Calculated properties

1. gas-phase dissociative ionization e⁻ + SiI(OMe)3 → Si(OMe)3 + I⁺ + 2 e⁻: r2SCAN-D4//ωB97X-D3(BJ) (remark: not checked against measurements) thermochemical threshold at 0 K 13.87 eV
2. dissociative attachment of a free electron to CuH2 (gas phase, products CuH⁻ and H): B2GP-PLYP-D3(BJ)//ωB97X-D3(BJ) (remark: not checked against measurements; the double hybrid and the other functionals disagree) thermochemical threshold at 0 K 0.23 eV
3. the gas-phase dissociative ionization e⁻ + TaCl3Br2 → TaCl2Br2 + Cl⁺ + 2 e⁻: ωB97M-V//ωB97X-D3(BJ) (remark: not checked against measurements) thermochemical threshold at 0 K 16.45 eV
4. gas-phase dissociative electron attachment e⁻ + AuMe(CO) → Au(CO)⁻ + CH3: PBE0-D3(BJ)//ωB97X-D3(BJ) (remark: not checked against measurements) thermochemical threshold at 0 K 1.88 eV
5. gas-phase ion-pair formation e⁻ + AlH2(hmds) → AlH(hmds)⁺ (rearranged) + H⁻ + e⁻, hmds: bis(trimethylsilyl)amido: PBE0-D3(BJ)//ωB97X-D3(BJ) (remark: not checked against measurements) thermochemical threshold at 0 K 8.41 eV
6. the gas-phase ion-pair formation e⁻ + AlHI2 → AlI2⁺ + H⁻ + e⁻: B2GP-PLYP-D3(BJ)//ωB97X-D3(BJ) (remark: not checked against measurements) thermochemical threshold at 0 K 9.88 eV
7. dissociative attachment of a free electron to NiOCl (gas phase, products NiCl⁻ and O): B2GP-PLYP-D3(BJ)//ωB97X-D3(BJ) (remark: not checked against measurements; a ground state's spin is unsure) thermochemical threshold at 0 K 1.94 eV
8. gas-phase dissociative electron attachment e⁻ + SnMeCl → SnCl + CH3⁻: r2SCAN-D4//ωB97X-D3(BJ) (remark: not checked against measurements) thermochemical threshold at 0 K 2.31 eV
9. gas-phase dissociative ionization e⁻ + InCl2(NEtMe) → InCl(NEtMe) + Cl⁺ + 2 e⁻: B2GP-PLYP-D3(BJ)//ωB97X-D3(BJ) (remark: not checked against measurements) thermochemical threshold at 0 K 16.52 eV
10. gas-phase ion-pair formation e⁻ + GaMe3(OMe2) → GaMe2(OMe2)⁺ + CH3⁻ + e⁻: r2SCAN-D4//ωB97X-D3(BJ) (remark: not checked against measurements) thermochemical threshold at 0 K 8.15 eV
11. the gas-phase dissociative ionization e⁻ + SiF3(NH3) → SiF3⁺ + NH3 + 2 e⁻: r2SCAN-D4//ωB97X-D3(BJ) (remark: not checked against measurements) thermochemical threshold at 0 K 9.75 eV
12. gas-phase dissociative ionization e⁻ + HfCpMe2 → HfMe2⁺ + Cp + 2 e⁻: ωB97M-V//ωB97X-D3(BJ) (remark: not checked against measurements) thermochemical threshold at 0 K 10.88 eV
13. dissociative electron attachment to gas-phase BF(NH2) yielding F⁻ and B(NH2): PBE0-D3(BJ)//ωB97X-D3(BJ) (remark: not checked against measurements) thermochemical threshold at 0 K 2.54 eV
14. RhCl2⁺ formation from gas-phase RhHCl2 (e⁻ + RhHCl2 → RhCl2⁺ + H + 2e⁻): r2SCAN-D4//ωB97X-D3(BJ) (remark: not checked against measurements; a ground state's spin is unsure) thermochemical threshold at 0 K 12.24 eV
15. gas-phase ion-pair dissociation e⁻ + CClBrI2 → CClBrI⁺ + I⁻ + e⁻: B2GP-PLYP-D3(BJ)//ωB97X-D3(BJ) (remark: not checked against measurements) thermochemical threshold at 0 K 6.41 eV
16. gas-phase dissociative ionization e⁻ + Rh(dmae)2 → Rh(dmae) + dmae⁺ (rearranged) + 2 e⁻, dmae: 2-dimethylaminoethoxo: PBE0-D3(BJ)//ωB97X-D3(BJ) (remark: not checked against measurements; a ground state's spin is unsure) thermochemical threshold at 0 K 9.72 eV
17. dissociative attachment of a free electron to TaClBr (gas phase, products TaCl⁻ and Br): B2GP-PLYP-D3(BJ)//ωB97X-D3(BJ) (remark: not checked against measurements; includes a large, rough spin-orbit shift; a ground state's spin is unsure) thermochemical threshold at 0 K 3.36 eV
18. electron-induced loss of a singly charged bromine cation from gas-phase IrClBr leaving neutral IrCl and 2 free electrons: PBE0-D3(BJ)//ωB97X-D3(BJ) (remark: not checked against measurements; includes a large, rough spin-orbit shift) thermochemical threshold at 0 K 15.27 eV
19. gas-phase dissociative electron attachment e⁻ + Pd(allyl)(OH) → Pd(allyl)⁻ (rearranged) + OH: ωB97M-V//ωB97X-D3(BJ) (remark: not checked against measurements) thermochemical threshold at 0 K 2.43 eV
20. gas-phase dissociative electron attachment e⁻ + AuMe(CNMe) → Au(CNMe) + CH3⁻, CNMe: methyl isocyanide: r2SCAN-D4//ωB97X-D3(BJ) (remark: not checked against measurements) thermochemical threshold at 0 K 3.47 eV
21. dissociative electron attachment to gas-phase CHFI yielding I⁻ and CHF: B2GP-PLYP-D3(BJ)//ωB97X-D3(BJ) (remark: not checked against measurements) thermochemical threshold at 0 K -0.75 eV
22. the gas-phase ion-pair formation e⁻ + BH2F → BHF⁺ + H⁻ + e⁻: PBE0-D3(BJ)//ωB97X-D3(BJ) (remark: not checked against measurements) thermochemical threshold at 0 K 11.78 eV
23. gas-phase dissociative ionization e⁻ + SnMe2(OMe) → SnMe2 + OCH3⁺ (rearranged) + 2 e⁻: B2GP-PLYP-D3(BJ)//ωB97X-D3(BJ) (remark: not checked against measurements) thermochemical threshold at 0 K 9.41 eV
24. gas-phase dissociative electron attachment e⁻ + MgH(OMe) → MgH⁻ + OCH3: ωB97M-V//ωB97X-D3(BJ) (remark: not checked against measurements) thermochemical threshold at 0 K 3.32 eV
25. dissociative attachment of a free electron to CoClBr (gas phase, products CoBr⁻ and Cl): ωB97M-V//ωB97X-D3(BJ) (remark: not checked against measurements; a ground state's spin is unsure) thermochemical threshold at 0 K 2.72 eV
26. the gas-phase dissociative electron attachment e⁻ + NbF → Nb + F⁻: CCSD(T)//ωB97X-D3(BJ) (remark: not checked against measurements) thermochemical threshold at 0 K 2.56 eV
27. reaction WO(NH2)(g) + e⁻ → WO⁺(g) + NH2(g) + 2e⁻: PBE0-D3(BJ)//ωB97X-D3(BJ) (remark: not checked against measurements) thermochemical threshold at 0 K 11.83 eV
28. gas-phase dissociative ionization e⁻ + ZrCl3(OPh) → ZrCl3 + OPh⁺ + 2 e⁻: ωB97M-V//ωB97X-D3(BJ) (remark: not checked against measurements) thermochemical threshold at 0 K 12.74 eV
29. the gas-phase ion-pair formation e⁻ + TaCl2Br2 → TaCl2Br⁺ + Br⁻ + e⁻: ωB97M-V//ωB97X-D3(BJ) (remark: not checked against measurements) thermochemical threshold at 0 K 7.93 eV
30. dissociative electron attachment to gas-phase IrH(CO) yielding H⁻ and Ir(CO): CCSD(T)//ωB97X-D3(BJ) (remark: not checked against measurements; includes a large, rough spin-orbit shift) thermochemical threshold at 0 K 2.09 eV
31. dissociative attachment of a free electron to SbF2Br (gas phase, products SbFBr⁻ and F): ωB97M-V//ωB97X-D3(BJ) (remark: not checked against measurements; a ground state's spin is unsure) thermochemical threshold at 0 K 2.99 eV
32. the gas-phase dissociative ionization e⁻ + YBr2(NH2) → YBr(NH2)⁺ + Br + 2 e⁻: CCSD(T)//ωB97X-D3(BJ) (remark: not checked against measurements) thermochemical threshold at 0 K 10.81 eV